compound; symmetry; system; functional; remark; result
h-BN; -; hydrogen interstitial defect, M_tot = 1 μ_B at q = 0, M_tot = 0 μ_B at q = -1; r²SCAN; "one charge is never the lowest (negative U); this method missed its lab check"; "(0/-1) acceptor level above the valence band 2.02 eV; (0/-1) acceptor level below the conduction band 2.77 eV"
1L CuGaP2Se6 (CuInP2S6 prototype); -; undistorted form, lattice and atoms fully relaxed; PBEsol; not checked against measurements; relative energy with respect to the polar structure 7.08 meV per 10-atom cell
cubic In2O3; -; hydrogen interstitial defect paired with oxygen-site nitrogen, total magnetic moment 0 μB for q = +2 and 1 μB for q = +1, metastable configuration at q = +2; DD-r2SCAN; "one charge is never the lowest (negative U); a lower electronic state was found; from an extrapolated curve; such values missed their lab check"; E(q = +1, Req of q = +2) − E(q = +1, Req of q = +1) 3.90 eV
P6₃mc phase of InN with 1.39% of its indium atoms replaced by silicon (4.5×10²⁰ cm⁻³); -; neutral dopants in a periodic supercell, undoped r2SCAN lattice parameters, without SOC; TASK on r2SCAN geometries; not checked against measurements; calculated Eg (undoped host) 0.585 eV
interstitially incorporated P in amorphous ZrB2; -; largest-void insertion with ionic relaxation, mean of the per-site values; r²SCAN; "not checked against measurements; a learned potential made the glass"; insertion energy relative to bulk P 0.03 eV
amorphous indium gallium zinc oxide with an atomic ratio of In:Ga:Zn = 5:1:3; -; "O atom (neighbours Ga at 1.84 Å (which has 4 O), Zn at 1.94 Å (4 O), In at 2.13 Å (5 O); 2.44 Å from the defect) at an O vacancy with one H 2.4 Å away (charge -1; as H on metal; the missing O was bonded to 2 In, 1 Ga and 1 Zn; the metals nearest to the vacant site are In at 1.5 Å, In at 1.8 Å, Zn at 2.6 Å, Ga at 2.9 Å and Zn at 3.7 Å)"; HSE06 on r2SCAN geometries; "such values missed their lab check; a learned potential made the glass; it may ionize in a larger cell; metals trap two of the electrons, and in HSE06 such forms are almost never as stable as charge +1"; "electric quadrupole coupling constant C_Q of the O-17 nucleus 6.52 MHz; electric-field-gradient (EFG) asymmetry η 0.16"
amorphous In-Ga-Zn oxide (In:Ga:Zn = 1:2:1); -; "O atom (bonded to 2 In and 2 Ga; 3.55 Å from the defect) at an O vacancy holding one H (charge +1; as H on metal; the missing O was bonded to 2 In, 1 Ga and 1 Zn; nearest metals Zn at 2.0 Å, In at 2.2 Å, In at 2.3 Å, Ga at 2.5 Å and In at 3.3 Å)"; r²SCAN; "such values missed their lab check; a learned potential made the glass"; "electric quadrupole coupling constant C_Q of the O-17 nucleus 2.10 MHz; electric-field-gradient (EFG) asymmetry η 0.78"
monoclinic (P21/c) ZrO2 with La on 9.38% of the cation sites and V on 9.38% of the cation sites; -; stress-free, one quasi-random Zr26La3V3O64 cell; r2SCAN+rVV10; "not checked against measurements; the polar phase is strongly distorted"; total energy relative to the ferroelectric orthorhombic phase (Pca21) 19.4 meV per formula unit
amorphous In-Zn oxide (In:Zn = 5:1); -; "hydroxyl's O at interstitial H (charge -1; with two electrons trapped on metals)"; r2SCAN ΔSCF; "a learned potential made the glass; without the cell's charged background, about 0.2 eV higher per unit of positive charge; most sites may ionize in a larger cell; some sites aren't minima in HSE06; most sites include a lasting rearrangement of the glass; most sites are probably less stable than at charge +1"; "mean O 1s binding energy of 29 sites minus that of all O atoms in the defect-free film 1.13 eV; O 1s core-level shift (CLS) from the mean O 1s BE of the defect-free film, minimum across 29 sites 0.27 eV; ΔBE(O 1s) relative to the O mean in the defect-free film (max of 29 sites) 2.01 eV; O 1s core-level binding energy shift relative to the O average in the defect-free film, averaged over the 7 sites bonded to 2 In and 1 Zn 1.11 eV; average O 1s binding energy shift of the 12 O atoms coordinated by 3 In, with respect to the O average in the defect-free film 1.36 eV; O 1s core-level binding energy shift relative to the O average in the defect-free film, averaged over the 4 sites bonded to 1 In and 1 Zn 0.98 eV"
cubic AlAs; F-43m, #216; primary knock-on aluminum atom, primary knock-on atom with 4 bonds to As, given 22.6 eV of kinetic energy along [-1 -0.72 0.65], 11° from head-on with a bonded neighbor, aimed 0.5 Å wide of the As atom 2.4 Å ahead, one 144-atom simulation at 0 K; r2SCAN molecular dynamics; -; "time to peak potential energy 148.1 fs; PKA displacement magnitude Δr at maximum E_pot 2.59 Å; d_min(Al–Al) reached in the cell 2.09 Å; minimum Al–As distance reached in the cell 1.49 Å; d_min(As–As) reached in the cell 2.11 Å"
amorphous ternary oxide containing gallium and zinc in a mole ratio of 2 to 1; -; "O atom (bonded to 2 Ga and 1 Zn; 3.77 Å from the defect) at an O vacancy (charge 0; the missing O was bonded to 2 Ga and 1 Zn; nearest metals Ga at 1.5 Å, Ga at 1.6 Å, Zn at 2.4 Å, Zn at 3.1 Å and Ga at 3.2 Å)"; r²SCAN; "such values missed their lab check; a learned potential made the glass"; "electric quadrupole coupling constant C_Q of the O-17 nucleus 5.42 MHz; electric-field-gradient (EFG) asymmetry η 0.69"
single Pd-for-Si substitution 3.1 Å beneath the terminating Ni layer of δ-Ni2Si(100); -; axis convention b < a < c; RPBE on rescaled rev-vdW-DF2 geometries; "the same calculation in rev-vdW-DF2 missed its lab check on pure metals; a whole plane shifted sideways, so it may depend on the slab's size"; segregation energy relative to the equivalent site 3.5 Å below the surface (negative if this site is favored) -0.03 eV